BaSrMg2SeS3 (Pmm2); HSE06 (remark: doubtful: it includes the strain energy of another functional's geometry); mixing enthalpy with respect to Pmm2 Ba2Mg2SeS3 and Pmm2 Sr2Mg2SeS3 10.05 meV atom⁻¹